{"compound": "zinc blende indium(III) phosphide", "system": "vacancy–hydrogen complex (Vac_In–H_i), ground-state configuration in each charge state", "method": "DD-r²SCAN", "(-1/-2) defect level above the top of the valence band [eV]": 0.69, "pressure coefficient of the (-1/-2) transition level relative to the valence band maximum [meV/GPa]": -29, "pressure coefficient of EC − ε(-1/-2) [meV/GPa]": 117}